{"formula": "N3Ti2Zr", "sg": "P-3m1", "case": "neutral Zr vacancy, 24-atom cell, chemical potentials of the pure elements", "xc": "PBE", "formation energy [eV]": 2.65}